DFT results

formula & space group & system & theory & remark & surface energy [J/m2] & observed \\
\hline
Sr2IrZn & R3m & (11-20) surface, 19.5 Å film & DFT-PBEsol & - & 0.77 & - \\
AgCu2AuSn2 & Cmcm & (0 1 0) slab, 12.6 Å thick layer & DFT-HSE06 & doubtful: it includes the strain energy of another functional's geometry & 0.58 & - \\
Nb & P63/mmc & (10-10) surface, 14.1 Å film & DFT-HSE06 & doubtful: it includes the strain energy of another functional's geometry & 2.37 & Nb (Im-3m): mean surface energy 2.1 J/m² (high temperature, printed temperature unit doubtful) \\
Ag5Al & Cmmm & (010) surface, 18.1 Å film & DFT (LDA) & - & 1.30 & - \\
MgZnSSe & P63mc & (10-10) slab, 10.4 Å thick layer & DFT-r2SCAN & - & 0.60 & - \\
YNi2B2C & I4/mmm & (100) surface, 3.5 Å film & DFT-r2SCAN & - & 2.29 & - \\
MnHgTe2 & R-3m & (11-20) slab, 3.8 Å thick layer & DFT-r2SCAN & doubtful: it includes the strain energy of another functional's geometry & 0.06 & - \\
BaPt4In6 & I-42m & (0 0 1) slab, 14.9 Å thick layer & mBEEF & doubtful: it includes the strain energy of another functional's geometry & 1.00 & - \\
Co3PdNi2 & P-6m2 & (11-20) slab, 6.3 Å thick layer & DFT-PBEsol & - & 2.47 & - \\
DyCd2 & P6/mmm & (11-20) surface, 4.9 Å film & DFT-r2SCAN & - & 0.91 & - \\
SrMn2F6 & P-31m & (10-11) slab, 3.5 Å thick layer & DFT-r2SCAN & - & 0.49 & - \\
Au4Cu5Zn & C2/m & (010) surface, 3.9 Å film & PET-OMAD-S (machine-learned potential) & - & 1.43 & - \\
PtNiAl3 & P3m1 & (11-20) slab, 6.2 Å thick layer & DFT-PBEsol & - & 1.71 & - \\
SrMgAu2Ga2 & P-3m1 & (10-10) slab, 11.6 Å thick layer & DFT-HSE06 & doubtful: it includes the strain energy of another functional's geometry & 1.10 & - \\
CaAg2In & P63/mmc & (10-10) slab, 12.3 Å thick layer & DFT-HSE06 & doubtful: it includes the strain energy of another functional's geometry & 0.90 & - \\
Al2GeTe & I-42d & (1 1 0) slab, 10.5 Å thick layer & MS-PBEl & doubtful: it includes the strain energy of another functional's geometry & 0.63 & - \\
Pd2AsTe & P21/c & (0 1 0) slab, 16.1 Å thick layer & DFT-r2SCAN & - & 0.69 & - \\
IrRh4 & R-3m & (10-11) slab, 6.9 Å thick layer & DFT-HSE06 & doubtful: it includes the strain energy of another functional's geometry & 2.67 & - \\
CoIn2 & Fddd & (100) surface, 3.9 Å film & HISS & doubtful: it includes the strain energy of another functional's geometry & 0.09 & - \\
In5NP2Sb2 & R3m & (11-20) slab, 8.4 Å thick layer & DFT-PBEsol & - & 0.30 & - \\
Y3Zn2Ga & P-3m1 & (10-10) surface, 8.6 Å film & DFT-r2SCAN & - & 1.24 & - \\
Sc6Si2C & Fm-3m & (1 1 1) slab, 10.0 Å thick layer & PET-MAD-S 1.6 (machine-learned potential) & - & 1.32 & - \\
Ag4Cu3Al & R3m & (11-20) surface, 7.0 Å film & DFT-r2SCAN & - & 1.11 & - \\
Ag2PdSn & P-6m2 & (11-20) slab, 6.0 Å thick layer & PET-OMAD-S (machine-learned potential) & - & 0.74 & - \\
Ba2MgB2S6 & C2/m & (1 0 0) slab, 9.9 Å thick layer & DFT (LDA) & doubtful: it includes the strain energy of another functional's geometry & 0.54 & - \\
Pb4O2SBr2 & C2/m & (010) surface, 6.1 Å film & HISS & doubtful: it includes the strain energy of another functional's geometry & 0.43 & - \\
Ca2AuBi & Fm-3m & (1 1 0) slab, 5.3 Å thick layer & DFT-PBEsol & - & 0.59 & - \\
AuAgSb & F-43m & (110) surface, 13.6 Å film & DFT-HSE06 & doubtful: it includes the strain energy of another functional's geometry & 0.50 & - \\
IrIn2BiO8 & Cmmm & (0 1 0) slab, 3.5 Å thick layer & MACE-MPA-0 (machine-learned potential) & not the ground state & 0.55 & - \\
Al5P3As2 & C2 & (1 0 0) slab, 4.4 Å thick layer & DFT-PBEsol & - & 1.23 & - \\
RuAl3 & P42/mnm & (1 0 0) slab, 9.7 Å thick layer & DFT-PBEsol & - & 2.27 & - \\
In2SeS & P2/m & (100) surface, 18.5 Å film & HSE03+SOC & doubtful: it includes the strain energy of another functional's geometry & 0.73 & - \\